DFT results

| Compound | Space group | Theory | Compression modulus [GPa] | lab value |
|---|---|---|---|---|
| rocksalt YS | Fm-3m | PET-MAD-S 1.6 (machine-learned potential) | 93 | bulk modulus 93 GPa |
| HfVN2 | P-6m2 | optB88-vdW | 273 | - |